Q: What does DFT (PBEsol) give for the (10-11) surface of Li2UN2 (lithium uranium nitride) (P-3m1) (10.5 Å film)?
A: The calculated energy gap is 0.00 eV.

Q: What does HISS give for a (100) film of Sc2PdSi2 (about 13 Å thick (on the ordered crystal's own axes), with Mg for the outermost Sc)?
A: The calculated energy gap is 0.00 eV.

Q: What does HISS give for the (10-10) surface of Ba-Pd-In compound BaPdIn (P-62m) (13.4 Å film)?
A: The calculated energy gap is 0.00 eV.

Task: estimate the DFT-LDA result for the (10-10) surface of NiAs-type NiPo (7.2 Å film).
Answer: calculated energy gap 0.00 eV

Q: What does r²SCAN+rVV10 give for the (100) surface of Rb2AgVSe4 (Fddd) (4.4 Å film)?
A: The calculated energy gap is 0.23 eV.

Task: estimate the r2SCAN meta-GGA result for Sc3Pd2Al3Ga (P-6).
Answer: calculated energy gap 0.00 eV

Task: estimate the HSE06 hybrid DFT result for Cd2Zn2Hg2S3Se3 (Cm).
Answer: calculated energy gap 1.32 eV

Q: What does r2SCAN meta-GGA give for Mn2Te3 (manganese telluride) (P6_3/mcm)?
A: The calculated energy gap is 0.00 eV.

Q: What does HSE06 hybrid DFT give for the (11-20) surface of SrGeTeO6 (P312) (7.6 Å film)?
A: The calculated energy gap is 3.48 eV.

Task: estimate the HISS result for the (100) surface of InAlSe2 (indium aluminum selenide) (P-1) (14.8 Å film).
Answer: calculated energy gap 1.57 eV

Task: estimate the r2SCAN meta-GGA result for the (110) surface of V-Ir-Al compound V2Ir3Al (P4/mmm) (5.9 Å film).
Answer: calculated energy gap 0.00 eV

Task: estimate the PBEsol+DMFT result for the (100) surface of RbMnSe2 (rubidium manganese selenide) (I-4m2) (5.9 Å film).
Answer: calculated energy gap 0.00 eV

Task: estimate the r2SCAN meta-GGA result for the (100) surface of Co-Ag-Cu compound Co2AgCu (I4/mmm) (5.3 Å film).
Answer: calculated energy gap 0.00 eV

Q: What does evGW0@PBEsol give for InGaAl8P8Sb2 (C2)?
A: The calculated energy gap is 0.93 eV.

Q: What does HSE06 hybrid DFT give for the (100) surface of Ni2ZrGe2 (nickel zirconium germanide) (P4/nmm) (7.6 Å film)?
A: The calculated energy gap is 0.00 eV.

Q: What does r2SCAN meta-GGA give for the (100) surface of HfV2P (hafnium vanadium phosphide) (Cmcm) (8.3 Å film)?
A: The calculated energy gap is 0.00 eV.

Task: estimate the HSE06 hybrid DFT result for half-Heusler ZrIrAs.
Answer: calculated energy gap 1.08 eV

Measurements on bulk Sc5Si3 (P63/mcm) find a band gap of 0 eV (metallic, no gap).
Q: What does DFT (PBEsol) give for the (101) surface of Sc5Si3 (scandium silicide) (I4/mcm) (4.8 Å film)?
A: The calculated energy gap is 0.00 eV.

Task: estimate the r2SCAN meta-GGA result for Pb2ZrSnO6 (lead zirconium tin oxide) (R3).
Answer: calculated energy gap 3.38 eV

Task: estimate the HSE06 hybrid DFT result for the (10-10) surface of Hf2ZrMo3N6 (hafnium zirconium molybdenum nitride) (P-62m) (4.4 Å film).
Answer: calculated energy gap 0.00 eV

Q: What does LAK give for Zr2HfPdSi4 (zirconium hafnium palladium silicide) (Pm)?
A: The calculated energy gap is 0.00 eV.

Task: estimate the PBEsol+D3(BJ) result for CsSrCl3 (cesium strontium chloride) (P4/mbm).
Answer: calculated energy gap 5.34 eV

Task: estimate the DFT (PBEsol) result for the (001) surface of Nb-Ir compound NbIr2 (I4_1/amd) (18.0 Å film).
Answer: calculated energy gap 0.00 eV

Task: estimate the DFT (PBEsol) result for a (110) surface slab of Sc3BC3 (about 12 Å thick (on the ordered crystal's own axes), with Hf for the outermost Sc).
Answer: calculated energy gap 0.00 eV